GGA-PBEsol gives RbLi2Sb (R3m) an atomic volume of 31.6 A^3/atom.